Simulation summary

SrSnV2WO11 (space group Pc) by r2SCAN meta-GGA → magnetic moment per atom 0.0 μB/atom